{"compound": "platinum telluride Pt2Te", "space_group": "P6_3/mmc", "system": "(10-10) face, 13.5 Å slab", "method": "r2SCAN", "mean nearest-neighbour (NN) spacing [Å]": 2.643, "geometric slab thickness excluding atomic radii [Å]": 11.98, "minimum interatomic distance [Å]": 2.567}
{"compound": "TiNbMo2N4", "space_group": "P-6m2", "system": "(11-20) surface, 5.7 Å film", "method": "r2SCAN", "mean nearest-neighbour (NN) spacing [Å]": 2.022, "geometric slab thickness excluding atomic radii [Å]": 4.261, "minimum interatomic distance [Å]": 1.951}
{"compound": "(1 1 0)-oriented intermetallic NbPt2 surface", "space_group": "Immm", "system": "9.1 Å slab", "method": "r2SCAN", "mean nearest-neighbour (NN) spacing [Å]": 2.674, "geometric slab thickness excluding atomic radii [Å]": 7.003, "minimum interatomic distance [Å]": 2.659}
{"compound": "hafnium zirconium niobium nitride HfZr2NbN4", "space_group": "R3m", "system": "(11-20) face, 7.9 Å slab", "method": "r2SCAN", "mean nearest-neighbour (NN) spacing [Å]": 2.132, "geometric slab thickness excluding atomic radii [Å]": 6.447, "minimum interatomic distance [Å]": 2.014}
{"compound": "(1 1 0)-oriented intermetallic Zr4Al surface", "space_group": "I4/m", "system": "14.9 Å slab", "method": "r2SCAN", "mean nearest-neighbour (NN) spacing [Å]": 3.016, "geometric slab thickness excluding atomic radii [Å]": 13.63, "minimum interatomic distance [Å]": 2.951}
{"compound": "(0 1 0)-oriented intermetallic Ta4W3 surface", "space_group": "Cm", "system": "8.0 Å slab", "method": "r2SCAN", "mean nearest-neighbour (NN) spacing [Å]": 2.642, "geometric slab thickness excluding atomic radii [Å]": 6.351, "minimum interatomic distance [Å]": 2.519}
{"compound": "(10-10)-oriented intermetallic Y3Rh2Au3 surface", "space_group": "P-62m", "system": "18.5 Å slab", "method": "r2SCAN", "mean nearest-neighbour (NN) spacing [Å]": 2.810, "geometric slab thickness excluding atomic radii [Å]": 16.98, "minimum interatomic distance [Å]": 2.736}
{"compound": "(0 0 1)-oriented intermetallic W2Cr surface", "space_group": "Cmcm", "system": "6.5 Å slab", "method": "r2SCAN", "mean nearest-neighbour (NN) spacing [Å]": 2.591, "geometric slab thickness excluding atomic radii [Å]": 4.332, "minimum interatomic distance [Å]": 2.538}
{"compound": "mercury selenide HgSe", "space_group": "Pmmn", "system": "(1 0 0) face, 6.5 Å slab", "method": "PBEsol", "mean nearest-neighbour (NN) spacing [Å]": 2.614, "geometric slab thickness excluding atomic radii [Å]": 4.675, "minimum interatomic distance [Å]": 2.560}
{"compound": "(1 1 0)-oriented In3NP2 surface", "space_group": "Cmc2_1", "system": "3.8 Å slab", "method": "r2SCAN", "mean nearest-neighbour (NN) spacing [Å]": 2.195, "geometric slab thickness excluding atomic radii [Å]": 2.937, "minimum interatomic distance [Å]": 2.049}
{"compound": "(0 0 1)-oriented intermetallic CaIrIn4 surface", "space_group": "Pmma", "system": "14.9 Å slab", "method": "r2SCAN", "mean nearest-neighbour (NN) spacing [Å]": 2.816, "geometric slab thickness excluding atomic radii [Å]": 13.11, "minimum interatomic distance [Å]": 2.621}
{"compound": "zinc selenide ZnSe", "space_group": "Pmmn", "system": "(0 1 0) face, 12.3 Å slab", "method": "r2SCAN", "mean nearest-neighbour (NN) spacing [Å]": 2.425, "geometric slab thickness excluding atomic radii [Å]": 10.37, "minimum interatomic distance [Å]": 2.389}